Computed values

detailed balance with unit sticking on rev-vdW-DF2 gives CH2NH adsorbed on Si/Ti-terminated C54-TiSi2(131) (axes a < b < c) (remark: this method missed its lab check on binding energies) a log10(k_des/s⁻¹) at 200 °C of -5.1, a log10(k_des/s⁻¹) at 300 °C of -1.1 and a log10(k_des/s⁻¹) at 400 °C of 1.7.
detailed balance with unit sticking on rev-vdW-DF2 predicts that SiCl3I adsorbed on Si-terminated hexagonal MoSi2(10-11) (remark: this method missed its lab check on binding energies) has a log10(k_des/s⁻¹) at 200 °C of 11.6, a log10(k_des/s⁻¹) at 300 °C of 12.4 and a log10(k_des/s⁻¹) at 400 °C of 12.9.
detailed balance with unit sticking on optB88-vdW//rev-vdW-DF2 gives adsorbed cyclic CH2CH2CH2CH2CH2 on the Si-terminated RhSi(011) surface (MnP structure type, lattice parameters b < a < c) (remark: the same calculation in rev-vdW-DF2 missed its lab check on binding energies) a log10(k_des/s⁻¹) at 200 °C of 10.0, a log10(k_des/s⁻¹) at 300 °C of 11.0 and a log10(k_des/s⁻¹) at 400 °C of 11.7.
detailed balance with unit sticking on rev-vdW-DF2 predicts that Mo((CH3)3CN)2(N(CH3)2)2 adsorbed on Mo(111) (remark: this method missed its lab check on binding energies; some starts fell apart, so it may be short-lived) has a log10(k_des/s⁻¹) at 200 °C of -26.9, a log10(k_des/s⁻¹) at 300 °C of -17.9 and a log10(k_des/s⁻¹) at 400 °C of -11.7.
detailed balance with unit sticking on optB88-vdW//rev-vdW-DF2 gives Ru(0001) with adsorbed O2 (remark: the same calculation in rev-vdW-DF2 missed its lab check on binding energies; some starts fell apart, so it may be short-lived) a log10(k_des/s⁻¹) at 200 °C of 5.5, a log10(k_des/s⁻¹) at 300 °C of 7.3 and a log10(k_des/s⁻¹) at 400 °C of 8.5.
detailed balance with unit sticking on r²SCAN+rVV10//rev-vdW-DF2 gives adsorbed cyclo-C(CH2CH3)CH2CH2CH2CH on the (111) surface of iridium (remark: the same calculation in rev-vdW-DF2 missed its lab check on binding energies) a log10(k_des/s⁻¹) at 200 °C of -0.8, a log10(k_des/s⁻¹) at 300 °C of 2.6 and a log10(k_des/s⁻¹) at 400 °C of 4.9.
detailed balance with unit sticking on rev-vdW-DF2 predicts that Rh(EtCp)(cod) adsorbed on Rh(111) (cod: 1,5-cyclooctadiene) (remark: this method missed its lab check on binding energies) has a log10(k_des/s⁻¹) at 200 °C of 1.2, a log10(k_des/s⁻¹) at 300 °C of 4.0 and a log10(k_des/s⁻¹) at 400 °C of 6.0.
detailed balance with unit sticking on r²SCAN+rVV10//rev-vdW-DF2 gives surface-bound Al(N(CH3)2)2(acac) on NiAl(110) terminated by both aluminum and nickel atoms (acac: acetylacetonate) (remark: the same calculation in rev-vdW-DF2 missed its lab check on binding energies) a log10(k_des/s⁻¹) at 200 °C of -2.5, a log10(k_des/s⁻¹) at 300 °C of 1.5 and a log10(k_des/s⁻¹) at 400 °C of 4.2.
detailed balance with unit sticking on optB88-vdW//rev-vdW-DF2 gives NO* on Ni/Si-terminated NiSi(111) (remark: the same calculation in rev-vdW-DF2 missed its lab check on binding energies) a log10(k_des/s⁻¹) at 200 °C of -12.4, a log10(k_des/s⁻¹) at 300 °C of -7.2 and a log10(k_des/s⁻¹) at 400 °C of -3.6.
detailed balance with unit sticking on rev-vdW-DF2 predicts that cyclo[C(CH2CH3)(SiI3)CHCHCHCH] adsorbate on the Si-terminated (111) surface of NiSi2 (remark: this method missed its lab check on binding energies) has a log10(k_des/s⁻¹) at 200 °C of 8.9, a log10(k_des/s⁻¹) at 300 °C of 10.8 and a log10(k_des/s⁻¹) at 400 °C of 12.1.